BaHfO6SrTi (No. 47) (+1.5% uniaxial strain along [001]) was studied in DFT-HSE06, where its calculated minimum vertical band gap equals 3.864 eV. When BrRb (Fm-3m) is measured, the density is 3.359 g/cm³ (single crystal, 300 K). CsCl-type BrRb was studied in DFT-r2SCAN, where its ρ_calc equals 3.902 g/cm3, its average nearest-neighbor distance equals 3.575 angstrom, its lattice constant a equals 4.128 angstrom and its mean distance between the rubidium site and the 8 closest atoms equals 3.575 angstrom.